Computed values

Within DFT-r2SCAN, Pt2Cu3 (space group C2/m) is found to have a mean interband ε2 from 800 to 2500 nm of 41.
ZrRh4Zn3 (space group R-3m) was studied in DFT-r2SCAN, where its interband ε2 (0.5 eV) equals 59, its interband ε2 (0.75 eV) equals 30, its interband ε2 (1 eV) equals 24, its interband ε2 (1.25 eV) equals 23, its interband ε2 (1.5 eV) equals 21 and its interband ε2 (2 eV) equals 21.
Within DFT-r2SCAN, Cu3 Ga1 La2 (space group Pmm2) is found to have a states at the Fermi level of 0.58 per eV per atom.
Within DFT-r2SCAN, Sr3Ag4In4 (space group Immm) is found to have a computed band gap of 0.00 eV.
Within DFT-r2SCAN, Al1 Sc3 (space group Pm$\bar{3}$m) is found to have a shear modulus of 45.3 GPa, a Young's modulus of 110 GPa, a Poisson ratio of 0.22, a density of 3.07 g/cm³, a hydrostatic bulk modulus of 65.1 GPa and a universal anisotropy index of 0.23.
Within DFT-r2SCAN, Ag7 F12 Mg1 (space group R$\bar{3}$) is found to have a magnetisation of 0.086 T and a spin polarisation at Fermi level of -94 %.
LiCa2InCl6 (space group R3) was studied in r²SCAN + spin-orbit coupling, where its valence spin splitting equals 3 meV, its conduction spin splitting equals 5 meV and its conduction spin splitting coefficient α equals 0.09 eV Å.
Within DFT-r2SCAN, Cu7 La1 Ni5 (space group Imm2) is found to have a reflectance (450 nm) of 55 %, a reflectance (550 nm) of 56 %, a reflectance (633 nm) of 58 % and a reflectance (650 nm) of 58 %.
Within DFT-r2SCAN, SrV2O6 (space group C2/m) is found to have an energy of formation of -2.80 eV/atom.
Within DFT-r2SCAN, Co2 Sc2 Zr3 (space group C2/m) is found to have an energy of formation of -0.14 eV/atom.
Au2 Ga2 Hf1 Sc1 (space group P$\bar{6}$m2) was studied in DFT-r2SCAN, where its unscreened plasma energy of free electrons equals 3.45 eV, its least unscreened plasma energy over polarisations equals 3.12 eV, its lowest plasmon equals 12.27 eV, its sunlight absorbed by an opaque piece equals 48 %, its daylight through a 10 nm film equals 23 % and its width of hyperbolic range equals 0.00 eV.
Ba2Bi2Si4O13 (space group C2/c) was studied in DFT-r2SCAN, where its electron density of states mass equals 3.5 m_e, its effective density of conduction states at 300 K equals 1.7e+20 per cm³, its distance to the next conduction band equals 0.00 eV, its hole mass equals 4.3 m_e, its hole density of states mass equals 8.6 m_e and its effective density of valence states at 300 K equals 6.4e+20 per cm³.